With PET-OMat-S (machine-learned potential), we obtain for LiK2AgO2 in I4/mmm a Hill-averaged shear modulus G_H of 13.11 GPa, a VRH Young's modulus of 34.60 GPa, an elastic tensor component C11 of 46.67 GPa, an elastic tensor component C12 of 7.83 GPa, an elastic tensor component C13 of 12.19 GPa and an elastic tensor component C33 of 183.0 GPa. With PET-MAD-S 1.6 (machine-learned potential), we obtain for InGa6Sb5As2 in R3m a Hill-averaged shear modulus G_H of 30.19 GPa, a VRH Young's modulus of 75.84 GPa, an elastic tensor component C11 of 96.65 GPa, an elastic tensor component C12 of 31.77 GPa, an elastic tensor component C13 of 25.69 GPa and an elastic tensor component C33 of 107.0 GPa. With PET-MAD-S 1.6 (machine-learned potential), we obtain for TiVMo6 in P4/mmm a Hill-averaged shear modulus G_H of 80.17 GPa, a VRH Young's modulus of 209.0 GPa, an elastic tensor component C11 of 278.5 GPa, an elastic tensor component C12 of 149.4 GPa, an elastic tensor component C13 of 105.3 GPa and an elastic tensor component C33 of 320.3 GPa. Calculations on ScCu3Al2O6 in P-3m1 with PET-MAD-S 1.6 (machine-learned potential) yield a Hill-averaged shear modulus G_H of 71.84 GPa, a VRH Young's modulus of 188.6 GPa, an elastic tensor component C11 of 259.6 GPa, an elastic tensor component C12 of 83.81 GPa, an elastic tensor component C13 of 92.80 GPa and an elastic tensor component C33 of 527.4 GPa.